Ir4As4TeS3 [R3]; DFT-PBEsol; frequency of the lowest Γ-point optical mode (negative values denote imaginary frequencies): 113.9 cm⁻¹; one-third of the trace of the high-frequency dielectric tensor: 16.82; lowest photon energy hν with α ≥ 10 μm⁻¹: 1.958 eV; reflectivity at 589 nm: 47.96 %; index of refraction at 589 nm: 5.374; optical constant k at λ = 589 nm: 0.823
Hf3FeIr2 [P4/mmm]; DFT (LDA); calculated electronic band gap: 0.00 eV
AgCo4Ni3 [P3m1], biaxially strained by -2.25% in the (0001) plane, cell otherwise fixed; BEEF-vdW; calculated electronic band gap: 0.00 eV
HfRh4In2Si [P4/mmm]; DFT (r2SCAN); density of electronic states g(E) within roughly 0.2 eV on either side of the Fermi level: 0.434 states/eV per atom; polycrystalline shear modulus in the Voigt-Reuss-Hill approximation: 55.28 GPa; Hill Young's modulus EH: 151.5 GPa; elastic constant C11: 237.9 GPa; elastic constant C12: 179.7 GPa; elastic constant C13: 164.8 GPa